Simulation summary

crystal & space group & theory & states at Fermi level with spin-orbit coupling [per eV per atom] \\
\hline
SrSnBi & Cm & r2SCAN+rVV10 & 0.27 \\
RhCu4Au3 & I4/mmm & r2SCAN meta-GGA & 0.34 \\